r2SCAN+rVV10 run on PbAtF (space group P4/nmm) finished: effective mass of electrons = 0.37 mₑ
r2SCAN+rVV10 run on PtTe₅ (platinum telluride) (space group C2/m) finished: ⟨V_Bader⟩(Pt) = 21.5 Å3, ⟨V_Bader⟩(Te) = 30.2 Å3